DFT results

- wurtzite AlN with Sc on 8.33% of the cation sites, stress-free, one quasi-random Al44Sc4N48 cell, uniform polarization reversal through the layered hexagonal structure: r²SCAN+rVV10 (remark: not checked against measurements) energy barrier for polarization reversal 182.9 meV per formula unit, energy difference between the reversed and initial states at fixed dopant positions 0.0 meV per formula unit
- Gd-substituted wurtzite AlN (33.3% cation-site substitution), (0001) film under 0% biaxial strain, one quasirandom Al32Gd16N48 supercell, lowest of the unconstrained polarization-reversal paths found, 48 f.u. reversed: HSE06 on r²SCAN+rVV10 geometries (remark: not checked against measurements) energy barrier for polarization reversal 18.4 meV per formula unit
- polar orthorhombic (Pca21) ZrO2 with Y on 12.5% of the cation sites and Mo on 6.25% of the cation sites, stress-free, one quasi-random Zr26Y4Mo2O64 cell, uniform polarization reversal through the tetragonal structure: DFT-PBEsol (remark: not checked against measurements; probably an upper bound) energy barrier for polarization reversal 16.8 meV per formula unit
- polar orthorhombic (Pca21) ZrO2 with Al on 6.25% of the cation sites, Ge on 3.12% of the cation sites and compensating vacancies on 1.56% of the O sites, stress-free, one quasi-random Zr29Al2GeO63 cell, lowest unconstrained path found for polarization reversal in 32 formula units: HSE06 on r²SCAN+rVV10 geometries (remark: not checked against measurements; the polar phase is strongly distorted; may be too low) energy barrier for polarization reversal 87.7 meV per formula unit
- Pca2₁ ZrO2 with 3.12% Zn on cation sites, compensated by vacancies on 1.56% of O sites, no applied stress, one quasirandom Zr31ZnO63 supercell, single-domain homogeneous reversal, Pbcm-mediated, O crossing from one side of the cation planes to the other: HSE06 on r²SCAN+rVV10 geometries (remark: not checked against measurements) energy barrier for polarization reversal 153.9 meV per formula unit
- wurtzite AlN with Sc on 45.8% of the cation sites, stress-free, one quasi-random Al26Sc22N48 cell, uniform polarization reversal through the layered hexagonal structure: DFT-PBEsol (remark: not checked against measurements) energy barrier for polarization reversal 7.4 meV per formula unit, energy difference between the reversed and initial states at fixed dopant positions -1.9 meV per formula unit
- polar orthorhombic (Pca21) ZrO2 with Ti on 18.8% of the cation sites, no applied stress, one quasirandom Zr26Ti6O64 supercell, single-domain homogeneous reversal, Pbcm-mediated, O crossing from one side of the cation planes to the other: HSE06 on r²SCAN+rVV10 geometries (remark: not checked against measurements) energy barrier for polarization reversal 125.0 meV per formula unit
- Gd-substituted wurtzite AlN (8.33% cation-site substitution), -3% biaxially strained (0001) film, disorder represented by a single Al44Gd4N48 SQS, concerted polarization flip through the flat-layered hexagonal structure: HSE06 on r²SCAN+rVV10 geometries (remark: not checked against measurements) energy barrier for polarization reversal 634.1 meV per formula unit
- polar orthorhombic (Pca21) Hf0.5Zr0.5O2 with Mg on 3.12% of the cation sites and compensating vacancies on 1.56% of the O sites, (111) film at 0% biaxial strain, one quasi-random Zr16Hf15MgO63 cell, uniform polarization reversal with oxygen crossing the cation planes, through Pbcm: DFT-PBEsol (remark: not checked against measurements) energy barrier for polarization reversal 147.8 meV per formula unit, energy difference between the reversed and initial states at fixed dopant positions 0.5 meV per formula unit, P_sp (half the switching charge along c) 66.0 μC/cm²
- Pca21-phase ZrO2 doped with 6.25% Al and 3.12% Ce (cation-site basis) and containing 1.56% compensating O vacancies (O-site basis), unstressed, one Zr29Al2CeO63 SQS, uniform polarization inversion, polar → tetragonal → reversed polar: DFT-PBEsol (remark: not checked against measurements) energy barrier for polarization reversal 22.1 meV per formula unit, energy difference between the reversed and initial states at fixed dopant positions 15.9 meV per formula unit, P_sp (half the switching charge along c) 44.5 μC/cm²
- polar orthorhombic (Pca21) ZrO2 with Ti on 9.38% of the cation sites, no applied stress, one quasirandom Zr29Ti3O64 supercell, single-domain homogeneous reversal, Pbcm-mediated, O crossing from one side of the cation planes to the other: DFT-PBEsol (remark: not checked against measurements) energy barrier for polarization reversal 117.5 meV per formula unit, energy difference between the reversed and initial states at fixed dopant positions 0.4 meV per formula unit, P_sp (half the switching charge along c) 71.1 μC/cm²
- Sc-substituted wurtzite AlN (25% cation-site substitution), 0% biaxially strained (0001) film, disorder represented by a single Al36Sc12N48 SQS, concerted polarization flip through the flat-layered hexagonal structure: r²SCAN+rVV10 (remark: not checked against measurements) energy barrier for polarization reversal 282.2 meV per formula unit, energy difference between the reversed and initial states at fixed dopant positions 4.0 meV per formula unit
- polar orthorhombic (Pca21) Hf0.5Zr0.5O2 with Cd on 6.25% of the cation sites and compensating vacancies on 3.12% of the O sites, stress-free, one quasi-random Hf15Zr15Cd2O62 cell, uniform polarization reversal through the tetragonal structure: DFT (LDA) (remark: not checked against measurements) energy barrier for polarization reversal 40.9 meV per formula unit, energy difference between the reversed and initial states at fixed dopant positions 27.9 meV per formula unit, P_sp (half the switching charge along c) 47.8 μC/cm²
- Pca2₁ HfO2 with 12.5% Er on cation sites, compensated by vacancies on 3.12% of O sites, no applied stress, one quasirandom Hf28Er4O62 supercell, single-domain homogeneous reversal, Pbcm-mediated, O crossing from one side of the cation planes to the other: DFT-r2SCAN (remark: not checked against measurements) energy barrier for polarization reversal 190.6 meV per formula unit, energy difference between the reversed and initial states at fixed dopant positions 21.7 meV per formula unit, P_sp (half the switching charge along c) 70.3 μC/cm²
- Pca2₁ Hf0.5Zr0.5O2 with 3.12% Ca on cation sites, compensated by vacancies on 1.56% of O sites, (001) film under -3% biaxial strain, one quasirandom Zr16Hf15CaO63 supercell, lowest of the unconstrained polarization-reversal paths found, 32 f.u. reversed: DFT (LDA) (remark: not checked against measurements; the path passes a structure below both polar states) energy barrier for polarization reversal 28.3 meV per formula unit
- polar orthorhombic (Pca21) Hf0.5Zr0.5O2 with Ce on 6.25% of the cation sites, (001) film at 0% biaxial strain, one quasi-random Hf15Zr15Ce2O64 cell, uniform polarization reversal through the tetragonal structure: DFT-r2SCAN (remark: not checked against measurements) energy barrier for polarization reversal 53.8 meV per formula unit, energy difference between the reversed and initial states at fixed dopant positions 2.9 meV per formula unit, P_sp (half the switching charge along c) 49.2 μC/cm²
- La-substituted wurtzite AlN (25% cation-site substitution), zero pressure, single Al36La12N48 SQS realization, uniform (no nucleation or domain walls) switching through the layered hexagonal structure: HSE06 on r²SCAN+rVV10 geometries (remark: not checked against measurements) energy barrier for polarization reversal 315.8 meV per formula unit
- Pca2₁ HfO2 with 6.25% Mn on cation sites, compensated by vacancies on 3.12% of O sites, unstressed, one Hf30Mn2O62 SQS, uniform polarization inversion, polar → tetragonal → reversed polar: DFT-r2SCAN (remark: not checked against measurements) energy barrier for polarization reversal 60.0 meV per formula unit, energy difference between the reversed and initial states at fixed dopant positions 22.9 meV per formula unit, P_sp (half the switching charge along c) 44.8 μC/cm²
- Pca2₁ Hf0.5Zr0.5O2, (001) film under -3% biaxial strain, one quasirandom Hf16Zr16O64 supercell, lowest of the unconstrained polarization-reversal paths found, 32 f.u. reversed: DFT-r2SCAN (remark: not checked against measurements; the path passes a structure below both polar states) energy barrier for polarization reversal 25.9 meV per formula unit
- polar orthorhombic HfO2 (space group Pca2_1) with 12.5% of the cations replaced by Sc and 12.5% by Ta, zero stress, single Hf24Sc4Ta4O64 SQS cell, homogeneous polarization switching with polar and spacer layers interchanged: r²SCAN+rVV10 (remark: not checked against measurements) energy barrier for polarization reversal 74.2 meV per formula unit, energy difference between the reversed and initial states at fixed dopant positions 1.9 meV per formula unit, P_sp (half the switching charge along c) 54.7 μC/cm²
- wurtzite GaN with Li on 2.08% of the cation sites and Zr on 4.17% of the cation sites, stress-free, one quasi-random Ga45Zr2LiN48 cell, uniform polarization reversal through the layered hexagonal structure: HSE06 on r²SCAN+rVV10 geometries (remark: not checked against measurements) energy barrier for polarization reversal 411.4 meV per formula unit
- B-substituted wurtzite AlN (8.33% cation-site substitution), (0001) film under -2% biaxial strain, one quasirandom Al44B4N48 supercell, lowest of the unconstrained polarization-reversal paths found, 48 f.u. reversed: DFT (LDA) (remark: not checked against measurements) energy barrier for polarization reversal 95.3 meV per formula unit
- Pca2₁ HfO2 with 3.12% Sr on cation sites, compensated by vacancies on 1.56% of O sites, Hf31SrO63 SQS (one configuration), (111) film strained biaxially by -3%, collective polarization reversal with role reversal of polar and spacer layers: HSE06 on r²SCAN+rVV10 geometries (remark: not checked against measurements) energy barrier for polarization reversal 32.1 meV per formula unit
- Hf0.5Zr0.5O2 (polar orthorhombic, No. 29) doped with Ga on 3.12% of cation sites and F on 1.56% of anion sites, no applied stress, one quasirandom Zr16Hf15GaO63F supercell, single-domain homogeneous reversal, Pbcm-mediated, O crossing from one side of the cation planes to the other: DFT (LDA) (remark: not checked against measurements) energy barrier for polarization reversal 138.7 meV per formula unit, energy difference between the reversed and initial states at fixed dopant positions -0.8 meV per formula unit, P_sp (half the switching charge along c) 67.9 μC/cm²